DFT results

Calculations on diffusion of boron atoms along the Σ9 coincidence-site-lattice symmetric tilt boundary (221)[1-10] in fcc rhodium with GGA-PBEsol (remark: the same calculation in r2SCAN missed its lab check) yield an Em of interstitial B along [1-10] of 0.43 eV and an Em of interstitial B along [11-4] of 2.69 eV.
Calculations on grain-boundary diffusion of B in the Σ9 (221)[1-10] symmetric tilt boundary of bcc W with RPBE (remark: the same calculation in r2SCAN missed its lab check) yield an Em of interstitial B along [1-10] of 1.11 eV and an Em of interstitial B along [11-4] of 2.12 eV.